compound & theory & remark & result \\
\hline
Σ13[001](320) symmetrical tilt grain boundary in body-centered cubic tungsten & r2SCAN meta-GGA & - & radius of the largest interstitial hole, to the nearest nucleus 2.07 Å \\
the Σ29 (423)[11-2] symmetric tilt grain boundary in rock-salt MgO & r2SCAN meta-GGA & - & radius of the largest interstitial hole, to the nearest nucleus 2.10 Å \\
Σ5 (001) twist grain boundary in rock-salt TiC & r2SCAN meta-GGA & - & radius of the largest interstitial hole, to the nearest nucleus 1.86 Å \\
Σ25 (534)[11-2] symmetric tilt grain boundary in CsCl-type IrAl & r2SCAN meta-GGA & - & radius of the largest interstitial hole, to the nearest nucleus 2.11 Å \\
Σ77 (8-23)[11-2] symmetric tilt grain boundary in fcc Cu & r2SCAN meta-GGA & - & radius of the largest interstitial hole, to the nearest nucleus 2.01 Å \\
Σ87 (11 -7 2)[11-2] symmetric tilt grain boundary in bcc Mo & r2SCAN meta-GGA & - & radius of the largest interstitial hole, to the nearest nucleus 2.20 Å \\
Σ67 (337)[1-10] symmetric tilt grain boundary in diamond-cubic Si & r2SCAN meta-GGA & a lower structure may exist; may depend on the cell's size & radius of the largest interstitial hole, to the nearest nucleus 3.11 Å \\
Al-rich APB in CsCl-structure OsAl, boundary plane (1 1 1), APB vector 1/2[1 1̄ 1] & r2SCAN meta-GGA & - & radius of the largest empty sphere, measured to the nearest nucleus 1.74 Å \\
the (11-24)[1-100] symmetric tilt grain boundary in hcp Re & r2SCAN meta-GGA & - & radius of the largest interstitial hole, to the nearest nucleus 1.98 Å \\
Σ33(554)[11̄0] STGB in an fcc aluminum bicrystal & r2SCAN meta-GGA & - & radius of the largest interstitial hole, to the nearest nucleus 2.31 Å \\
Σ19 (331)[1-10] symmetric tilt grain boundary in diamond-cubic C & r2SCAN meta-GGA & - & radius of the largest interstitial hole, to the nearest nucleus 1.78 Å \\
asymmetric 40.5° grain boundary (5 -14 3)/(-5 -13 6) (Σ23) in fluorite CoSi2 & r2SCAN meta-GGA & a lower structure may exist; may depend on the cell's size & radius of the largest empty sphere, measured to the nearest nucleus 2.46 Å \\